Crystal; Symmetry; Case; Functional; Remark; Result; observed
cubic Y2O3; Ia-3; N on O's site; DD-RSH-CAM; "the host's gap may be too wide; this method missed its lab check"; "(3+/2+) CTL above the VBM 2.41 eV; (3+/2+) CTL below the CBM 4.67 eV; (2+/0) CTL above the VBM 2.83 eV; (2+/0) CTL below the CBM 4.25 eV; (0/1−) CTL above the VBM 3.66 eV; (0/1−) CTL below the CBM 3.42 eV"; -
cuprite Cu2O; -; Al(Cu); r2SCAN with HSE06 band edges; spin-orbit coupling matters here, and is left out; "(2+/1+) CTL above the VBM 0.49 eV; (2+/1+) CTL below the CBM 1.54 eV; (1+/0) CTL above the VBM 1.21 eV; (1+/0) CTL below the CBM 0.83 eV"; -
W_Pt in free-standing monolayer 1T-PtSe2; -; -; dielectric-dependent range-separated hybrid r2SCAN; such values missed their lab check; "(1+/0) CTL above the VBM 1.00 eV; (1+/0) CTL below the CBM 1.48 eV; CTL (+1/0) w.r.t. vacuum -5.45 eV; (0/1−) CTL above the VBM 1.83 eV; (0/1−) CTL below the CBM 0.64 eV; CTL (0/-1) w.r.t. vacuum -4.61 eV"; -
Sb_S in free-standing monolayer 1T-SnS2; -; -; r2SCAN+rVV10 + SOC; "the same atoms are lower as another defect; such values missed their lab check"; "(2+/1+) CTL above the VBM 0.06 eV; (2+/1+) CTL below the CBM 1.90 eV; CTL (+2/+1) w.r.t. vacuum -7.05 eV; (1+/0) CTL above the VBM 0.84 eV; (1+/0) CTL below the CBM 1.12 eV; CTL (+1/0) w.r.t. vacuum -6.28 eV"; -
diamond-cubic Ge; -; Hg(Ge), spin magnetic moments of 2 and 1 μB in charge states 0 and -1, respectively; DD-r2SCAN; "the spin is unsure; depends on the cell's size"; "(0/1−) CTL above the VBM 0.17 eV; (0/1−) CTL below the CBM 0.53 eV"; Ge (Fd-3m): defect level above the valence band 0.09 eV (for Hg, acceptor, lower level), defect level above the valence band 0.1 eV (for Hg, acceptor, approximate activation energy)
diamond cubic Si; Fd-3m; Ge on Si's site next to N on Si's site, in its lowest form at each charge; r²SCAN; -; "(1+/0) CTL above the VBM 0.03 eV; d(E_T − E_V)/dp, +1/0 level 25 meV/GPa; linear pressure coefficient of E_CBM − ε(+1/0) -43 meV/GPa"; -
substitutional point defect O_B in an unsupported h-BN monolayer; -; -; HSE; "the same atoms are lower as another defect; such values missed their lab check"; "(1+/0) CTL above the VBM 0.32 eV; CTL (+1/0) w.r.t. vacuum -6.25 eV; (0/1−) CTL above the VBM 3.53 eV; CTL (0/-1) w.r.t. vacuum -3.04 eV"; -
rhombohedral YOF; R-3m, no. 166; N(F); r2SCAN with HSE06 band edges; "an unsure finite-size correction; the carriers may be the host's own; a charge may not be stable; the host's gap may be too narrow"; "(4+/3+) CTL above the VBM 1.10 eV; (4+/3+) CTL below the CBM 5.54 eV"; -
extra Ru atom in amorphous SiO2 with one OH group per six Si; -; ground-state site in each structural model, averaged over models; PBEsol on r2SCAN geometries; "not checked against measurements; the glass is a bond-switching model; inside a band"; (3+/2+) CTL above the VBM -0.12 eV; -
4H-SiC; P63mc, no. 186; V(Si)-V(C) complex, hk configuration, C(h) and Si(k) sites, total magnetic moment 0 μ_B for q = -2 and 1 μ_B for q = -3; DD-r2SCAN; -; "(2−/3−) CTL above the VBM 3.16 eV; (2−/3−) CTL below the CBM 0.34 eV"; -
C; Fd-3m, no. 227; Bi(C); r2SCAN with HSE06 band edges; "spin-orbit coupling matters here, and is left out; not converged with the cell's size; the host's gap may be too narrow; this method missed its lab check"; "(1+/0) CTL above the VBM 4.38 eV; (1+/0) CTL below the CBM 0.92 eV; (0/1−) CTL above the VBM 5.16 eV; (0/1−) CTL below the CBM 0.14 eV"; -
m-HfO2; -; Au(Hf), total magnetization (μB): 0 for q = +1, 1 for q = 0, metastable minimum for q = 0; r²SCAN; "one charge is never the lowest (negative U); this method missed its lab check"; "(1+/0) CTL above the VBM 1.08 eV; (1+/0) CTL below the CBM 3.50 eV"; -
interstitial Ga inside the layer in free-standing monolayer GaSe; -; -; HSE; "the same atoms are lower as another defect; such values missed their lab check"; "(1+/0) CTL above the VBM 1.61 eV; (1+/0) CTL below the CBM 1.23 eV; CTL (+1/0) w.r.t. vacuum -4.70 eV; (0/1−) CTL above the VBM 1.94 eV; (0/1−) CTL below the CBM 0.91 eV; CTL (0/-1) w.r.t. vacuum -4.37 eV"; -
MgAl2O4 spinel; Fd-3m, no. 227; Co(Mg); DD-RSH-CAM; "less sure for a partly filled d or f shell; the carriers may be the host's own; a charge may not be stable; the host's gap may be too wide; this method missed its lab check"; "(3+/1+) CTL above the VBM 0.81 eV; (3+/1+) CTL below the CBM 8.42 eV"; -
wurtzite GaN; P63mc, no. 186; V(Ga)-As(N) complex, minimum-energy configuration at every charge state; HSE; not checked against measurements; "(2−/3−) CTL above the VBM 3.08 eV; d(E_T − E_V)/dp, -2/-3 level 29 meV/GPa; linear pressure coefficient of E_CBM − ε(-2/-3) 9 meV/GPa"; -
wurtzite AlN; P63mc; vanadium (V, which isn't a vacancy) on Al's site; G₀W₀@r2SCAN + r2SCAN relaxation energies; "less sure for a partly filled d or f shell; the host's gap may be too narrow; not converged with the cell's size; not checked against measurements"; (2+/1+) CTL above the VBM 1.91 eV; -